Simulation summary

## Fe₃PuB₂ (P6/mmm)
PBEsol+SOC results
remark: doubtful
net magnetic moment μ: 0.01 μB/atom

## Zr₂Pr₂O₅S₂ (I4/mmm), (001)-plane biaxial strain: -1.5%
HSE06 results
net magnetic moment μ: 0.36 μB/atom

## Fe2CoAlC (P4/mmm), at 6 GPa
LDA results
net magnetic moment μ: 0.05 μB/atom

## VKHFI₂ (Pmmm)
optB88-vdW results
net magnetic moment μ: 0.33 μB/atom

## CoFeSc₄ (P4/mmm)
optPBE-vdW results
net magnetic moment μ: 0.11 μB/atom

## LiNi₂Mn (Fm3̄m), keeping the MnPd₂Li lattice
PBEsol results
net magnetic moment μ: 1.14 μB/atom

## Cs3OsS4 (I4/mmm)
TASK results
net magnetic moment μ: 0.12 μB/atom

## CrFe5Al2 (I4/mmm), +2.4% uniaxial strain along [001]
PBEsol results
net magnetic moment μ: 0.50 μB/atom